Zn₃Cu₄ (R3̄), gallium substitutional on zinc, 1 in every 12 substituted by WC -> density of states N(E) averaged over approximately EF ± 0.4 eV 0.260 states/eV per atom
Sr₂SbNO₃ (Cmcm) by r2SCAN meta-GGA -> electron band mass 0.38 m0
AlHf₈ (I4/mmm) by PET-OMat-S (machine-learned potential) -> E_form -0.1 eV/atom
aluminum nitride (F4̄3m), hafnium substitutional on aluminum, 3.7% Hf doping by TPSSh -> computed widest gap in the density of states around EF 3.702 eV, computed HOMO-LUMO gap 0.000 eV; vs measured: undoped AlN (zincblende, F-43m): band gap 5.34 eV